KHf2Zr4As3Te6 in Amm2
functional: DFT (r2SCAN)
volume: 30.8 Å^3/atom

tetragonal zinc aluminum tin nitride (ZnAl2SnN4) in P-42m, No. 111
functional: DFT (r2SCAN)
shear modulus: 98 GPa
E: 249 GPa

tetragonal copper mercury titanium telluride (Cu2HgTiTe4) in P-42m, No. 111
functional: hybrid DFT (HSE06)
calculated E_g: 1.55 eV

Er2O2(SO4) in C2/c, (101) surface
functional: DFT (r2SCAN)
E_surf: 0.84 J/m²

MnRuSn in F-43m
functional: r²SCAN, with independent particles
193 nm k value of the film: 1.48
n (film, λ = 193 nm): 1.46
thickness for OD 3 at 193 nm: 74 nm

orthorhombic tungsten copper aluminum silicide (W2CuAl4Si) in Pmm2, No. 25
functional: DFT (r2SCAN)
formation enthalpy: -0.12 eV per atom

orthorhombic actinium bismuth oxide (Ac2BiO2) in Cmce, No. 64, temperature: 300, bands: hse06, doping: 20
functional: Boltzmann transport at a constant relaxation time (r²SCAN's bands fitted to HSE06's, with spin-orbit coupling)
p-type Seebeck coefficient S (CRTA, p = 10²⁰ cm⁻³, T = 300 K): 186 μV/K
conductivity effective mass at a hole concentration of 10²⁰ cm⁻³ and 300 K: 0.23 m0
p-type N_v*K* at 300 K and a carrier density of 10²⁰ cm⁻³: 22.3
p-type power factor maximised over carrier concentration at 300 K for a 10 fs scattering time: 43.0 μW/(cm K²)
peak thermoelectric power factor (PF) for holes along the most favourable axis at 300 K with a constant relaxation time of 10 fs: 70.5 μW/(cm K²)
best-to-worst-axis S²σ ratio at 300 K, at the hole concentration that maximizes the best-axis S²σ: 364.0

orthorhombic Li-Mn-Sn compound Li3Mn3Sn2 in Cmmm, No. 65
functional: DFT (r2SCAN)
incompressibility: 51 GPa

rhombohedral Ca-Al compound CaAl3 in R-3m, No. 166
functional: PBEsol with the coupling to phonons
electronic heat capacity coefficient γ_el: 6.43 mJ/(mol K²)

cubic strontium rhenium oxide (Sr4Re6O19) in Pn-3, No. 201, (100) facet
functional: DFT (r2SCAN)
E_surf: 0.93 J/m²

tetragonal osmium germanide (OsGe2) in P4/mmm, No. 123
functional: HSE06, intrinsic part, bands filled at 300 K
spin Hall conductivity (HSE06): 451 ħ/e S/cm
σ_SH (HSE06, spin ∥ spin current): 144 ħ/e S/cm

BaVO3 in C2221
functional: r²SCAN+U
largest site-resolved magnetic moment: 0.81 μ_B
saturation magnetic polarisation J_s: 0.18 T
ferromagnetic stabilization energy relative to the lowest competing magnetic order: 7 meV per magnetic atom

cubic thallium indium selenide (TlInSe2) in Fd-3m, No. 227, (210) facet
functional: DFT (r2SCAN)
E_surf: 0.28 J/m²

Pd8Ge in Cmmm
functional: DFT (r2SCAN)
formation enthalpy: -0.18 eV per atom

hexagonal lutetium chloride (LuCl) in P-6m2, No. 187
functional: DFT (r2SCAN)
mass density: 8.22 g/cm³
signed distance to the hull of all other phases (positive above): 349 meV atom⁻¹
E_coh per atom: 4.18 eV per atom
DOS(E_F): 0.07 per eV per atom

tetragonal mercury zinc sulfide (Hg3ZnS4) in I-42m, No. 121, temperature: 600, bands: hse06, carriers: electrons, doping: 19
functional: r²SCAN's bands fitted to HSE06's (with spin-orbit coupling)
bandgap of the input band structure (HSE06 with SOC): 1.03 eV

trigonal beryllium silicide (Be5Si3) in P3m1, No. 156
functional: DFT (PBEsol)
net magnetization: 0.00 Bohr magnetons per atom

Pb2Dy2O7 in Fd-3m
functional: DFT (r2SCAN)
formation enthalpy: -2.34 eV per atom

monoclinic Ge2 Sb1 Sc3 Te8 in C2/m, No. 12
functional: DFT (r2SCAN)
mass density: 5.58 g/cm³
signed distance to the hull of all other phases (positive above): 79 meV atom⁻¹
E_coh per atom: 3.63 eV per atom

hexagonal strontium magnesium silicide (Sr3Mg6Si5) in P6_3/m, No. 176, carriers: holes, per-atom: 0.1
functional: DFT (r2SCAN)
r2SCAN superconducting transition temperature at a doping of 0.1 holes per atom: 9.8 K
anisotropic T_c at a doping of 0.1 holes per atom (r2SCAN): 10.2 K
r2SCAN electron-phonon coupling constant λ at a doping of 0.1 holes per atom: 1.34
logarithmic average phonon frequency ω_log at 0.1 holes per atom in r2SCAN: 8.0 meV

cubic Ir-Be-Al compound IrBe2Al in Fm-3m, No. 225
functional: DFT (r2SCAN)
formation enthalpy: -0.43 eV per atom

hexagonal titanium sulfide (Ti3S4) in P6_3/m, No. 176
functional: DFT (r2SCAN)
incompressibility: 79 GPa

tetragonal silver molybdenum oxide (Ag4MoO5) in I-4, No. 82
functional: r²SCAN+U
volume: 16.7 Å^3/atom

(001) monoclinic Fe1 Gd1 O6 Pb1 Ti1 surface in Pc, No. 7
functional: DFT (r2SCAN)
E_surf: 1.03 J/m²